r²SCAN run on Fe17Ni12 [I-43m], (100) surface finished: surface energy σ = 2.24 J/m2